Task: estimate the ωB97M-V/SMD//B3LYP-D4 result for H$_3$PO$_4$-induced Si–O bond scission in Si(CH$_3$)$_2$(OH)–OSi(OH)$_3$ (low-k OSG cluster model) in water (3 further explicit waters, etchant at 1 mol/L, direct path with no adduct) (remark: this method missed its lab check).
Answer: G(TS) − G(separated reactants) at 25 °C for forming Si-O, breaking Si-O and transferring 2 H 94.6 kJ mol⁻¹ and product-complex free energy at 25 °C, referenced to the free reactants 18.3 kJ mol⁻¹

Q: What does ωB97M-V/SMD//B3LYP-D4 give for the Ge–H oxidation reaction of Ge(GeH$_3$)$_2$(OH)-H (a model cluster for germanium) with the HO$_2$⁻ ion in aqueous solution (3 further explicit waters, etchant at 1 mol/L, one-step oxidation) (remark: this method missed its lab check; probably too high, as this functional overestimates saddles with a long O-O bond)?
A: The activation free energy ΔG‡ with respect to the isolated reactants for Ge–H/O–O cleavage and Ge–O/H–O formation with 2 H transferred at 25 °C is 128.9 kJ mol⁻¹.

Q: What does ωB97M-V/C-PCM//B3LYP-D4 give for aqueous-phase hydrolytic Si–Br bond scission facilitated by NH$_3$ in the Si(SiH$_3$)$_3$–Br cluster representing a halogen-etched Si surface (3 further explicit waters, etchant at 1 mol/L, direct path with no adduct) (remark: this method missed its lab check; no saddle was found, so a constrained structure stands in for it)?
A: The ΔG$_{TS}$ vs. isolated reactants (Si–O formation + Si–Br scission + H transfer, T = 25 °C) is 32.5 kJ mol⁻¹.

Q: What does r²SCAN-D4/SMD//B3LYP-D4 give for the aqueous cleavage of the Si-F bond of Si(SiH3)3-F (a cluster model of silicon after a halogen's etch) by acid hydrolysis with H3O⁺ (1 further explicit water, etchant at 1 mol/L, direct path with no adduct) (remark: this method missed its lab check; no saddle was found, so a constrained structure stands in for it; with so few waters the separated reactants lie too high, so the etchant seems too reactive)?
A: The ΔG$_{TS}$ vs. isolated reactants (Si–O formation + Si–F scission + H transfer, T = 25 °C) is 114.4 kJ mol⁻¹.

Q: What does ωB97M-V/SMD//B3LYP-D4 give for GeH(GeH$_3$)(OH)-H oxidation at the Ge-H bond (Ge cluster model, oxidant: H$_2$O$_2$, solvent: water) (3 further explicit waters, etchant at 1 mol/L, one-step oxidation) (remark: this method missed its lab check; probably too high, as this functional overestimates saddles with a long O-O bond)?
A: The activation free energy ΔG‡ with respect to the isolated reactants for Ge–H/O–O cleavage and Ge–O/H–O formation with 4 H transferred at 25 °C is 159.7 kJ mol⁻¹.

Task: estimate the ωB97M-V/C-PCM//B3LYP-D4 result for Ge-H bond oxidation by H$_2$O$_2$ in water (SiGe cluster model Ge(SiH$_3$)$_2$(OH)-H) (3 further explicit waters, etchant at 1 mol/L, one-step oxidation) (remark: this method missed its lab check; probably too high, as this functional overestimates saddles with a long O-O bond).
Answer: activation free energy ΔG‡ with respect to the isolated reactants for Ge–H/O–O cleavage and Ge–O/H–O formation with 3 H transferred at 25 °C 155.7 kJ mol⁻¹

Q: What does ωB97M-V/SMD//B3LYP-D4 give for the Sn-O bond-breaking step in wet etching of SnO$_2$ (modeled by the Sn(OH)$_3$-OSn(OH)$_3$ cluster) by liquid water (2 further explicit waters, in pure water, hydrolysis) (remark: this method missed its lab check; in ωB97M-V/SMD it lies below a neighboring minimum, so is no barrier from that side; includes the metal's uptake of water; the metal may hold too few waters; forms with a further bridge, which can be much lower, were left out)?
A: The Gibbs free energy of activation for Sn–O bond cleavage at 25 °C relative to the separated reactants is -31.5 kJ mol⁻¹.

Task: estimate the ωB97M-V/SMD//B3LYP-D4 result for Ge(GeH$_3$)(OH)$_2$-H oxidation at the Ge-H bond (Ge cluster model, oxidant: H$_2$O$_2$, solvent: water) (3 further explicit waters, etchant at 1 mol/L, one-step oxidation) (remark: this method missed its lab check; probably too high, as this functional overestimates saddles with a long O-O bond).
Answer: activation free energy ΔG‡ with respect to the isolated reactants for Ge–H/O–O cleavage and Ge–O/H–O formation with 4 H transferred at 25 °C 161.9 kJ mol⁻¹

Q: What does ωB97M-V/SMD//B3LYP-D4 give for aqueous Ge-Sn oxidation by CH3CO3H (GeSn cluster model: GeH$_2$(OH)-SnH$_3$) (3 further explicit waters, etchant at 1 mol/L, one-step oxidation) (remark: this method missed its lab check; probably too high, as this functional overestimates saddles with a long O-O bond)?
A: The ΔG‡ relative to separated reactants (Ge-O and Sn-O forming, Ge-Sn and O-O breaking, 25 °C) is 123.3 kJ mol⁻¹.

Q: What does LC-ωPBE-D3(BJ)/SMD//B3LYP-D4 give for the Si–Br bond-breaking reaction in water between HF and the SiH(SiH$_3$)$_2$–Br cluster model of halogen-etched Si (3 further explicit waters, etchant at 1 mol/L, direct path with no adduct) (remark: this method missed its lab check; in ωB97M-V/SMD it lies below a neighboring minimum, so is no barrier from that side)?
A: The free-energy barrier from the separated reactants at 25 °C for forming Si–F and breaking Si–Br with 2 H transfers is 28.2 kJ mol⁻¹.

Task: estimate the LC-ωPBE-D3(BJ)/SMD//B3LYP-D4 result for the reaction of F⁻ with the Si(SiH$_3$)$_3$–Cl cluster model of halogen-etched Si that breaks the Si–Cl bond in water (no further explicit waters, etchant at 1 mol/L, direct path with no adduct) (remark: this method missed its lab check; no saddle was found, so a constrained structure stands in for it; with so few waters the separated reactants lie too high, so the etchant seems too reactive).
Answer: relative free energy of the TS (Si-F formation and Si-Cl cleavage, separated reactants = 0, 25 °C) 25.2 kJ mol⁻¹

Task: estimate the ωB97M-V/SMD//B3LYP-D4 result for aqueous-phase Si–Br bond breaking induced by the OH⁻ ion in SiH$_2$(SiH$_3$)–Br (model cluster for halogen-etched silicon) (3 further explicit waters, etchant at 1 mol/L, direct path with no adduct) (remark: this method missed its lab check; no saddle was found, so a constrained structure stands in for it).
Answer: ΔG$_{TS}$ vs. isolated reactants (Si–O formation + Si–Br scission + H transfer, T = 25 °C) 31.1 kJ mol⁻¹

Q: What does LC-ωPBE-D3(BJ)/SMD//B3LYP-D4 give for the aqueous cleavage of the Sn-N bond of Sn(OH)3-NHSn(OH)3 (a cluster model of the oxidised surface of a nitride of Sn) by acid hydrolysis with H3O⁺ (3 further explicit waters, etchant at 1 mol/L, hydrolysis) (remark: this method missed its lab check; no saddle was found, so a constrained structure stands in for it; includes the metal's uptake of water; the metal may hold too few waters; forms with a further bridge, which can be much lower, were left out)?
A: The Gibbs free energy of activation for Sn–N bond cleavage at 25 °C relative to the separated reactants is -37.6 kJ mol⁻¹.

Q: What does ωB97M-V/SMD//B3LYP-D4 give for the aqueous oxidation of the Ge-Ge bond of Ge(GeH3)2(OH)-GeH3 (a cluster model of germanium) by peracetic acid (3 further explicit waters, etchant at 1 mol/L, one-step oxidation) (remark: this method missed its lab check; probably too high, as this functional overestimates saddles with a long O-O bond)?
A: The Gibbs energy of the transition state relative to the separated reactants (3 Ge-O bonds form, Ge-Ge breaks and O-O breaks, 25 °C) is 132.0 kJ/mol.

Task: estimate the PBE0-D3(BJ)/SMD//B3LYP-D4 result for aqueous-phase oxidation by Br$_2$ of the Si-H bond in silicon modeled as a SiH(SiH$_3$)$_2$-H cluster (3 further explicit waters, etchant at 1 mol/L, one-step oxidation) (remark: this method missed its lab check; no saddle was found, so a constrained structure stands in for it).
Answer: Gibbs energy of the transition state relative to the separated reactants (Si-O forms, H-Br forms, Si-H breaks, Br-Br breaks and H transfer, 25 °C) 36.5 kJ/mol

Task: estimate the r²SCAN-D4/SMD//B3LYP-D4 result for the wet-etch step in which HBr in water breaks the Ge-Te bond of the GeTe cluster model GeH$_2$(OH)-TeGeH$_3$ (3 further explicit waters, etchant at 1 mol/L, its parts already together, direct path with no adduct) (remark: this method missed its lab check; the vibrations don't confirm a saddle).
Answer: relative free energy of the TS (Ge-Br formation and Ge-Te cleavage, separated reactants = 0, 25 °C) 63.3 kJ mol⁻¹

Q: What does ωB97M-V/SMD//B3LYP-D4 give for the aqueous oxidation of the Ge-Ge bond of GeH2(GeH3)-GeH3 (a cluster model of germanium) by H2O2 with NH3 (3 further explicit waters, etchant at 1 mol/L, its parts already together, one-step oxidation) (remark: this method missed its lab check; probably too high, as this functional overestimates saddles with a long O-O bond)?
A: The Gibbs energy of the transition state relative to the separated reactants (2 Ge-O bonds form, Ge-Ge breaks and O-O breaks, 25 °C) is 148.1 kJ/mol.

Q: What does ωB97M-V/C-PCM//B3LYP-D4 give for the oxidation of the Si–Ge bond in the SiGe cluster model Si(GeH$_3$)(OH)$_2$-GeH$_3$ by H$_2$SO$_5$ in aqueous solution (3 further explicit waters, etchant at 1 mol/L, its parts already together, one-step oxidation) (remark: this method missed its lab check; a structure keeps a stray imaginary mode)?
A: The Gibbs energy of the transition state relative to the separated reactants (Si-O forms, Ge-O forms, Si-Ge breaks, O-O breaks and 2 H transfers, 25 °C) is 106.8 kJ/mol.

Task: estimate the r²SCAN-D4/SMD//B3LYP-D4 result for the oxidation of the In–Sb bond in the InSb cluster model InCl$_2$(H$_2$O)-SbH$_2$ by Br$_2$ in aqueous solution (3 further explicit waters, etchant at 1 mol/L, one-step oxidation) (remark: this method missed its lab check; in ωB97M-V/SMD it lies below a neighboring minimum, so is no barrier from that side; includes the metal's uptake of water; the metal may hold too few waters).
Answer: ΔG‡ relative to separated reactants (In-Br and Sb-Br forming, In-Sb and Br-Br breaking, 25 °C) 7.8 kJ mol⁻¹

Task: estimate the ωB97M-V/SMD//B3LYP-D4 result for the aqueous oxidation of the Si-H bond of SiH(SiH3)2-H (a cluster model of silicon) by H2O2 with HCl (3 further explicit waters, etchant at 1 mol/L, its parts already together, one-step oxidation) (remark: this method missed its lab check; probably too high, as this functional overestimates saddles with a long O-O bond).
Answer: Gibbs energy of the transition state relative to the separated reactants (Si-O forms, H-O forms, Si-H breaks, O-O breaks and H transfer, 25 °C) 140.3 kJ/mol

Task: estimate the r²SCAN-D4/SMD//B3LYP-D4 result for the breaking of the Si–Br bond in SiH$_3$-Br by aqueous OH⁻ (3 further explicit waters, etchant at 1 mol/L, direct path with no adduct) (remark: this method missed its lab check; no saddle was found, so a constrained structure stands in for it; in ωB97M-V/SMD it lies below a neighboring minimum, so is no barrier from that side).
Answer: ΔG$_{TS}$ vs. isolated reactants (Si–O formation + Si–Br scission + H transfer, T = 25 °C) 28.8 kJ mol⁻¹